Crystal; Symmetry; System; Theory; Remark; Result
wurtzite Al0.67Sc0.33N with As on 4.17% of the anion sites; -; stress-free, one quasi-random Al32Sc16N46As2 cell, uniform polarization reversal through the layered hexagonal structure; r2SCAN+rVV10; "this method missed its lab check; real films switch at far lower fields"; "intrinsic coercive field from the maximum slope of the switching path, forward 29.4 MV/cm; Ec,int from the path's maximum slope, backward direction 31.0 MV/cm"
bare a-Al2O3 surface; -; "surface Al atom (bonded to 3 O, and to Cl of the adsorbate; 0.5 Å below the adsorbate-free surface's top heavy atom) beside intact adsorbed AlCl3, at a coverage of 0.90/nm²"; PBEsol ΔSCF on r2SCAN+rVV10 geometries; "its lab check passed, but had no case like this; one small patch, and a learned potential made the glass; partly dissociated, with a bond stretched by over 18%; a bond of the surface opens"; ΔBE(Al 2p3/2) vs. the substrate peak 0.75 eV
zinc-blende GaP; F-43m; O on P's site next to Si on Ga's site, charge 0, Cs symmetry, local vibrational mode: the 5th highest of 6, in a phonon gap; DFT (r2SCAN); its lab check passed, but had no case like this; "ν_harm 273 cm^-1; ¹⁸O-labelled mode wavenumber in the harmonic approximation (label replacing the ¹⁶O of the defect) 270 cm^-1; ω_harm (defect ²⁸Si → ³⁰Si) 271 cm^-1"
hafnium zirconium oxide HfZrO4; No. 7; substitutional S on the O site, polar orthorhombic phase, Hf and Zr in alternate (001) planes, charge -1, spin 1/2, on the O site with 1 Hf and 2 Zr at a mean 2.11 Å, about C1 symmetry, nucleus: S with 2 Zr at 2.37 to 2.41 Å, 2 Hf at 2.47 to 3.00 Å and 2 O at 2.62 to 2.72 Å, part of the defect, 2.37 Å from the atom with the most spin; r2SCAN on HSE06 geometries; the isotropic part lacks core polarization; "³³S Fermi contact hyperfine coupling -3.37 MHz; ³³S axial hyperfine coupling constant b (where A∥ = a + 2b) -0.17 MHz"
monoclinic HfO2; No. 14; F-Ti pair (F_i–Ti_Hf), charge -2, spin 1/2, about C1 symmetry, nucleus: O with 1 Ti at 1.99 Å and 2 Hf at 2.01 to 2.02 Å, 1.99 Å from the atom with the most spin; DD-PBE0 on HSE06 geometries; -; "isotropic ¹⁷O HFCC 4.68 MHz; ¹⁷O anisotropic hfi parameter (A∥ − a)/2 -2.14 MHz; ¹⁷O CQ 1.80 MHz; net unpaired spin inside the atomic Voronoi polyhedron 0.017 electrons"
one additional Cl atom incorporated in an amorphous TiN matrix; -; mean value for the set of cells; r2SCAN on a learned potential's geometries; "one hop may have a higher saddle; an unconverged hop may be higher; the chain of hops may not join up in DFT; a learned potential made the glass"; mean elementary jump distance along the easiest system-spanning path 1.1 Å
interstitial-type Zn defect near the boundary of non-crystalline HfO2 on non-crystalline InGaZn4O7; -; 5.9 Å into the amorphous HfO2 from interface 1, bonded to 5 O at charge +2; hybrid DFT (HSE06); "one site in one model; shallow levels aren't counted; includes a wider rearrangement of the stack"; only stable charge state within the gap of amorphous InGaZn4O7 2 e
MgO; Fm-3m; Na on Mg's site next to a vacancy of Mg, charge 0, spin 3/2, about Cs symmetry, nucleus: O with 4 Mg at 2.02 to 2.17 Å and 1 Na at 2.25 Å, with the most spin, mean of 2 alike; DD-PBE0 on HSE06 geometries; -; "isotropic ¹⁷O HFCC -15.4 MHz; ¹⁷O anisotropic hfi parameter (A∥ − a)/2 -41.6 MHz; ¹⁷O CQ -16.3 MHz; net unpaired spin inside the atomic Voronoi polyhedron 0.855 electrons"
Bi monomer on Cu(100); -; -; transition-state theory on PBEsol with r2SCAN+rVV10's prefactor; the same calculation in r2SCAN+rVV10 missed its lab check on barriers; "k_hop per path along the easiest direction (T = 25 °C) 710 s⁻¹; k_hop per path along the easiest direction (T = 100 °C) 54000 s⁻¹; k_hop per path along the easiest direction (T = 250 °C) 7.7e+06 s⁻¹; k_hop per path along the easiest direction (T = 400 °C) 1.2e+08 s⁻¹"
gallium arsenide GaAs; No. 216; ordered Bi-for-As substitution (1 per 8 As sites), neutral Ga8As7Bi supercell, space group F-43m, (111)[11-2] shear, all other stress components relaxed; DFT (r2SCAN); -; "strain perpendicular to the slip plane at a shear strain of 1.4% 0.0 %; strain perpendicular to the slip plane at a shear strain of 3.5% 0.0 %; strain perpendicular to the slip plane at a shear strain of 7% 0.1 %; strain perpendicular to the slip plane at a shear strain of 10.5% 0.2 %; strain perpendicular to the slip plane at a shear strain of 14% 0.2 %; strain perpendicular to the slip plane at a shear strain of 17.5% 0.3 %"
additional indium atom in the amorphous LaAlO3 matrix; -; charge state +1, EF at midgap, averaged over the lowest-energy site of each cell; PBEsol on r2SCAN geometries; "not checked against measurements; a learned potential made the glass"; "insertion energy relative to bulk In 0.97 eV; solution energy referenced to the isolated In atom -1.75 eV"
clean Si(001) 2×1; -; reaction NH3(g) → NH2* + H* (dissociative adsorption) at neighbouring atoms of two dimers in one row (bare Si and bare Si), 2.36 nm² supercell; transition-state theory on r2SCAN+rVV10; "this method missed its lab check on barriers; a state with two lone dangling bonds may have a lower, spin-polarized form"; "common logarithm of the rate constant in s⁻¹ for the adsorbed reactant to cross the barrier at 400 °C 7.1; common logarithm of the rate constant in s⁻¹ for the adsorbed reactant to cross the barrier at 600 °C 8.3; common logarithm of the rate constant in s⁻¹ for the adsorbed reactant to cross the barrier at 800 °C 9.1; common logarithm of the rate constant in s⁻¹ for the adsorbed reactant to cross the barrier at 1000 °C 9.7"